Compound  Symmetry  Case  Method  Calculated minimum direct band gap [eV]
LuSbO4  Pnnm, No. 58  without spin polarization  r2SCAN  2.88